{"formula": "monoclinic (P21/c) Hf0.5Zr0.5O2 with N on 3.12% of the anion sites and compensating vacancies on 1.56% of the O sites", "case": "clamped to the polar phase's (111) plane at -2% biaxial strain, in its own lowest orientation, one quasi-random Hf16Zr16O61N2 cell", "xc": "r²SCAN+rVV10", "remark": "the monoclinic phase is strongly distorted", "average Born effective charge of Hf [e]": 5.17, "average Born effective charge of Zr [e]": 5.26, "average Born effective charge of O [e]": -2.63, "average Born effective charge of N [e]": -3.20}